DFT results

| formula | case | method | remark | top of the ALD temperature window over a 50 to 400 °C sweep [°C] |
|---|---|---|---|---|
| thermal ALD of Rh on Rh(111) from Rh(EtCp)(cod), then HI, then H2 | doses: 10 Pa for 2 s then 100 Pa for 10 s then 100 Pa for 10 s, with 5 s purges, cod: 1,5-cyclooctadiene | a mean-field microkinetic model on r²SCAN+rVV10//rev-vdW-DF2 (worse than guessing on published processes) | this model missed its lab check; the model has no sink for the precursor's carbon, so any that stays limits growth; no sign that the precursor is stable; the slab's lower magnetic state isn't used | 400 |
| thermal ALD of iridium on Ir(111) from (ethylcyclopentadienyl)(1,3-cyclohexadiene)iridium(I) with consecutive O2 and H2 pulses | doses: 10 Pa for 2 s then 100 Pa for 10 s then 100 Pa for 10 s, with 5 s purges, chd: 1,3-cyclohexadiene | a mean-field microkinetic model on optB88-vdW//rev-vdW-DF2 (worse than guessing on published processes) | this model missed its lab check; the model has no sink for the precursor's carbon, so any that stays limits growth; no sign that the precursor is stable; near this end, the outcome rests on a by-product's vapour pressure, which is very unsure; near this end, etching may be this functional's error | 375 |
| Ru growth on Ru(10-15) by thermal ALD with sequential pulses of Ru(η6-ethylbenzene)(η4-1,3-cyclohexadiene) and H2 | doses: 10 Pa for 2 s then 100 Pa for 10 s, with 5 s purges, PhEt: ethylbenzene, chd: 1,3-cyclohexadiene | a mean-field microkinetic model on r²SCAN+rVV10//rev-vdW-DF2 (worse than guessing on published processes) | this model missed its lab check; every site acts as a step edge in the model; the precursor already loosens a ligand as it lands; the model has no sink for the precursor's carbon, so any that stays limits growth; no sign that the precursor is stable; the window has gaps; near this end, growth that counts as self-limited may still rise with the dose | 275 |
| thermal ALD of Mo on Mo(110) from Mo(CH2CHCH2)4, then O2, then NH3 | doses: 10 Pa for 2 s then 100 Pa for 10 s then 100 Pa for 10 s, with 5 s purges | a mean-field microkinetic model on rev-vdW-DF2 (worse than guessing on published processes) | this model missed its lab check; the precursor already loosens a ligand as it lands; the model has no sink for the precursor's carbon, so any that stays limits growth; no sign that the precursor is stable; saturation is unsure, as dense layers rebuild the surface; rests on which adsorbates are assumed to crowd each other; the precursor may go on decomposing, so the real window may end far lower; the film may be impure | 400 |
| thermal ALD of MoSi2 on Si-terminated hexagonal MoSi2(10-11) from MoF5, then SiH4, then H2 | doses: 10 Pa for 2 s then 100 Pa for 10 s then 100 Pa for 10 s, with 5 s purges | a mean-field microkinetic model on r²SCAN+rVV10//rev-vdW-DF2 (worse than guessing on published processes) | this model missed its lab check; some by-products' volatility is assumed; saturation is unsure, as dense layers rebuild the surface; a dose's limit may be the assumed depth at some temperatures | 400 |